DFT results

Crystal  System  Functional  Remark  Result
the rock-salt TiC(001) / bcc W(110) junction  listed from the bottom up, matched at 5:7 surface cells, strained by up to 1.8%, each crystal's close-packed rows turned from the last one's by 9°  RPBE  the same calculation in r2SCAN missed its lab check; an idealized interface  Wad (W on TiC) 3.18 J m-2
hydrogen interstitial in the subsurface region of Mo3Si(110) (Si-terminated)  1.5 H atoms/nm², most stable site up to 2.15 Å deep  rev-vdW-DF2  this method missed its lab check on pure metals  H solution energy relative to half a gas-phase H2 molecule (negative if exothermic) 0.69 eV; energy relative to the adsorbed state H* 0.78 eV
rutile TiO2 with 1 Ti replaced by Sn in a supercell of 8 formula units  (101) film clamped to the lattice of IrO2, space group P-1  HSE06 on r2SCAN+rVV10 geometries  not checked against measurements; for one orientation of the dopants  calculated band gap Eg 3.59 eV
shorted FeCAP made of (001)-oriented Pca21 Hf0.5Zr0.5O2 and Mo(110) electrodes  8 cation planes thick, ordered alloy, bcc Mo strained to fit the film, abrupt single-domain model, polarization counted from cubic fluorite, with 1/2 O added for each outermost cation at its top interface, polarized toward the top interface  LDA on r2SCAN+rVV10 geometries  the same calculation in HSE06 missed its lab check  φBn at the interface where P points from the electrode into the film 1.30 eV; n-type SBH (polarization into the interface) 1.22 eV; depth of the valence-band maximum below the electrode Fermi level (P away from the interface) 2.69 eV; hole Schottky barrier height with polarization pointing toward the interface 2.77 eV
bare Ru(0001)  reaction HfCl4 → HfCl3* + Cl* at a full inhibitor layer of methanesulfonic acid (bound by MeSO3H → CH3SO3* + ½ H2; 5.7 per nm²), less one molecule per cell,, 1.57 nm² cell, gas at 10 Pa  transition-state theory on optB88-vdW//r2SCAN+rVV10  not checked against measurements; a lower path may exist; from a constrained structure, not a true saddle; includes a rearrangement of the surface; the inhibitors move aside, over an unknown barrier; the top may be a constrained point on the way into the layer; with estimated vibrations  decadic logarithm of the rate coefficient in s⁻¹ for reaction out of the adsorbed state at 250 °C -0.7
a-In–Ga–Zn–O with cation ratio In:Ga:Zn = 2:2:1  O atom (bonded to 4 In; 2.63 Å from the defect) at interstitial H (charge +1; as a hydroxyl; nearest metals In at 2.5 Å, In at 2.7 Å, In at 2.7 Å, In at 2.7 Å and Zn at 2.7 Å)  HSE06 on r2SCAN geometries  such values missed their lab check; a learned potential made the glass; includes a lasting rearrangement of the glass  nuclear quadrupole coupling constant C_Q of ¹⁷O 2.13 MHz
aqueous H⁺ dissociation ([AlF3(H2O)3] = [AlF3(OH)]⁻ + 2 H2O + H⁺)  -  DLPNO-CCSD(T)/CBS//B3LYP-D4 plus ωB97M-V/SMD solvation with no outer waters and a literature proton hydration energy  the same calculation in ωB97M-V/SMD missed its lab check; the method's mean absolute error on like measurements is 4.4 log units  acidity constant pK_a at 25 °C -0.2
WCl5 adsorbed on amorphous SiO2 with 4.1 Si-CH3 per nm²  coverage 0.69 per nm², intact  RPBE-D3//r2SCAN+rVV10  not checked against measurements; one small patch, and a learned potential made the glass  adsorption energy, defined as E(adsorbate/surface) − E(surface) − E(free adsorbate) -0.48 eV
H atom transfer from adsorbed CH3CHCH2 to the Si-terminated CoSi2(111) surface, leaving CH2CHCH2*  -  harmonic transition-state theory on r2SCAN+rVV10//rev-vdW-DF2  the same calculation in rev-vdW-DF2 missed its lab check on barriers  log10(k1/s⁻¹), forward step, T = 200 °C 6.1; log10(k1/s⁻¹), forward step, T = 300 °C 7.4; log10(k1/s⁻¹), forward step, T = 400 °C 8.3; base-10 logarithm of the per-site reverse rate constant in s⁻¹ at 300 °C and unit coverages 4.9; log10 of the reactive sticking probability at 300 °C -2.3
O-doped GaN (P63mc, 2.08% of N sites substituted, 9.2×10²⁰ cm⁻³)  periodic array of neutral dopants, at the undoped r2SCAN lattice, no spin-orbit coupling  LAK on r2SCAN geometries  the same calculation in HSE06 missed its lab check  electron optical mass parallel to c for the rigid-band host at equal carrier concentration 0.390 m_e; optical effective mass perpendicular to the c axis (undoped host, rigid bands, same electron concentration) 0.437 m_e
Pca2_1 ZrO2:Nb with 12.5% Nb and 3.12% charge-compensating vacancies, both on the cation sublattice  stress-free, one quasi-random Zr27Nb4O64 cell, single domain, axis 1 the long one and 3 along the polarization as counted from fluorite  DFT (LDA)  not checked against measurements  elastic constant C44 79 GPa; elastic constant C55 87 GPa; elastic constant C66 123 GPa
a-In–Ga–Zn–O with cation ratio In:Ga:Zn = 3:1:1  O atom (bonded to 4 In at 2.12 to 2.37 Å), defect-free, quenched sample 1  DFT-r2SCAN  such values missed their lab check; a learned potential made the glass  nuclear quadrupole coupling constant C_Q of ¹⁷O -2.73 MHz; quadrupolar asymmetry 0.59